Simulation summary

1. amorphous HfO2 with 6.7×10¹⁴ OH/cm², reaction [C6H6N]* + HfCp(OMe)3 → OMe* + [C6H6N]Hf(C5H5)(OMe)2 (HfCp(OMe)3 = (cyclopentadienyl)trimethoxohafnium) at a full inhibitor layer of aniline (bound by aniline + OH* → C6H6N* + H2O; 4.2 per nm²), less one molecule per cell,, 1.19 nm² of surface per supercell: rev-vdW-DF2//r2SCAN+rVV10 (remark: not checked against measurements; one patch of a glass that a learned potential made) reaction energy including product desorption, relative to the separated reactants 0.22 eV